Computed values

compound & space group & case & method & remark & result \\
\hline
As dangling bond (backed by one As, one Ga and one In) with added SH near the interface of Al$_{2}$O$_{3}$ on As-terminated In$_{0.5}$Ga$_{0.5}$As(001) & - & interface 2: In$_{0.5}$Ga$_{0.5}$As(001)/Al$_{2}$O$_{3}$, lower In$_{0.5}$Ga$_{0.5}$As face, As termination, 1.3 Å into In$_{0.5}$Ga$_{0.5}$As & TASK & one site in one model; a metastable level in HSE06; a lower structure may be missing; the passivant also bonds to other atoms; the passivant doesn't stay bonded at the defect; the defect moves or rebonds away from this site; a nearby site is lower; a lower state of another sort isn't counted; its depth differs with its charge; the same calculation in HSE06 missed its lab check & transition level above valence band of In0.5Ga0.5As (0/-1) 0.64 eV \\
perovskite BaTiO3 with 1 Bi for Ba and 1 Sc for Ti in 8 formula units & - & one quasi-random cell, stress-free & PBEsol & not checked against measurements & energy relative to 0.875 perovskite BaTiO3 + 0.125 perovskite BiScO3 26.4 meV per formula unit \\
amorphous In-Ga-Zn-O (In:Ga:Zn = 2:1:3) & - & Zn atom (bonded to 4 O; 3.95 Å from the defect) at an O vacancy holding one H (charge +1; as H on metal; the missing O was bonded to 3 In and 1 Zn; nearest metals In at 2.0 Å, In at 2.1 Å, Zn at 2.5 Å, In at 2.6 Å and Zn at 3.2 Å) & r2SCAN & not checked against measurements; a learned potential made the glass; without the cell's charged background, about 0.2 eV higher per unit of positive charge; with the core hole its sign may differ & initial-state Zn 1s binding-energy shift (relative to its element's mean in the defect-free film) 0.17 eV; initial-state Zn 1s binding-energy shift (relative to the same atom without the defect) 0.09 eV \\
Mg1 Se2 Zn1 & P-4m2, tetragonal & K interstitial, atomically ordered alloy & r²SCAN+rVV10 with HSE06 band edges & the carriers may be the host's own; a lower state may be missing; such peaks were too low in GaN & emission peak if radiative (hole capture at charge 0) 1.92 eV \\